| compound | symmetry | system | method | remark | result |
|---|---|---|---|---|---|
| CsRbLi2Mo2O8 | P3 | - | DFT-PBEsol | - | transverse speed of sound in a polycrystal 1.700 km/s; elastic Debye temperature 214.0 K |
| Rh3Ni3Cu2Al8 | P4/mmm | - | HSEsol | - | density of states within about 0.4 eV of the Fermi level 0.277 states/eV per atom |
| CaCu4Zn2 | I4/mmm | (101) surface, 3.9 Å film | HSE12s | doubtful: it includes the strain energy of another functional's geometry | surface energy 1.2 J/m2 |
| Mg2Sn2P3As | C2 | - | HISS | - | theoretical widest gap near the Fermi level 2.264 eV; theoretical gap between filled and empty levels 2.264 eV |